DFT results

According to HSE06 with spin-orbit coupling, ZnSc$_2$Te$_4$ spinel has a decrease in the HSE06 bandgap on including SOC of 0.19 eV.